Simulation summary

With DFT (r2SCAN), we obtain for NaBiGeO4 (space group Pnma, orthorhombic) an energy above hull of 1 meV/atom, a cohesive energy of 4.37 eV/atom, a density of 5.98 g/cm³ and a formation energy with spin-orbit coupling of -1.641 eV/atom.